a-InGaZnO$_4$ (cooling rate 3 K/ps), O atom (neighbours Ga at 1.82 Å (which has 4 O), In at 2.02 Å (4 O), Zn at 2.02 Å (5 O); 2.89 Å from the defect) at interstitial H (charge -1; as H on metal; nearest metals Zn at 1.6 Å, In at 1.8 Å, In at 3.4 Å, In at 3.4 Å and Zn at 3.4 Å) by LAK ΔSCF on r2SCAN geometries (remark: not checked against measurements; a learned potential made the glass; usually not the lowest form at this charge; includes a lasting rearrangement of the glass; without the cell's charged background, about 0.2 eV higher per unit of positive charge) → O 1s core-level binding energy shift relative to the O average in the defect-free film -0.60 eV